2H-tungsten diselenide (P63/mmc), Co interstitial defect / DD-RSH-CAM / distance between Co and its nearest neighbor Se in the +2 charge state: 2.33 Å / distance between Co and its nearest neighbor Se in the +1 charge state: 2.31 Å / distance between Co and its nearest neighbor Se in the 0 charge state: 2.30 Å
cubic zinc selenide, Co incorporated on the Zn sublattice / DFT-HSE06 / distance between Co and its nearest neighbor Se in the 0 charge state: 2.44 Å / Co dopant offset from the lattice site at q = 0: 0.03 Å